First-principles data

Compound & Case & Theory & Remark & Effective coordination number of F & Mean bond length of F [Å] \\
\hline
tetragonal (P42/nmc) ZrO2 with Ga on 12.5% of the cation sites and F on 6.25% of the anion sites & stress-free, one quasi-random Zr28Ga4O60F4 cell & r²SCAN+rVV10 & the tetragonal cell is distorted, and is tetragonal only on average & 2.3 & 2.144 \\
tetragonal (P42/nmc) HfO2 with Sc on 12.5% of the cation sites and F on 6.25% of the anion sites & stress-free, one quasi-random Hf28Sc4O60F4 cell & r²SCAN+rVV10 & the tetragonal cell is distorted, and is tetragonal only on average & 2.5 & 2.160 \\
antipolar o-ZrO$_2$ (Pbca) doped with 3.12 cat.% Ga and with F on 1.56% of the anion sites & stress-free, one quasi-random Zr31GaO63F cell & r²SCAN+rVV10 & - & 2.7 & 2.227 \\
HfO$_2$:Y,F (Pbcn, Y cation fraction 6.25%, F anion fraction 3.12%) & stress-free, one quasi-random Hf30Y2O62F2 cell & r²SCAN+rVV10 & - & 2.9 & 2.204 \\
antipolar o-ZrO$_2$ (Pbca) doped with 6.25 cat.% Sc and with F on 3.12% of the anion sites & stress-free, one quasi-random Zr30Sc2O62F2 cell & r²SCAN+rVV10 & - & 2.9 & 2.217 \\
tetragonal P42/nmc HfO$_2$ co-doped with La on 6.25% of cation sites and F on 3.12% of anion sites & stress-free, one quasi-random Hf30La2O62F2 cell & r²SCAN+rVV10 & - & 2.7 & 2.197 \\
P21/c HfO$_2$ co-doped with 3.12% Sc on the cation sublattice and 1.56% F on the anion sublattice & stress-free, one quasi-random Hf31ScO63F cell & r²SCAN+rVV10 & - & 2.9 & 2.178 \\
P21/c ZrO$_2$ co-doped with 3.12% Al on the cation sublattice and 1.56% F on the anion sublattice & stress-free, one quasi-random Zr31AlO63F cell & r²SCAN+rVV10 & - & 3.0 & 2.247 \\
polar orthorhombic (Pca21) HfO$_2$ with Y on 12.5% of the cation sites and F on 6.25% of the anion sites & stress-free, one quasi-random Hf28Y4O60F4 cell & r²SCAN+rVV10 & - & 2.9 & 2.221 \\
P21/c ZrO$_2$ co-doped with 12.5% Sc on the cation sublattice and 6.25% F on the anion sublattice & stress-free, one quasi-random Zr28Sc4O60F4 cell & r²SCAN+rVV10 & - & 2.9 & 2.196 \\
tetragonal P42/nmc ZrO$_2$ co-doped with Al on 6.25% of cation sites and F on 3.12% of anion sites & stress-free, one quasi-random Zr30Al2O62F2 cell & r²SCAN+rVV10 & - & 1.8 & 2.061 \\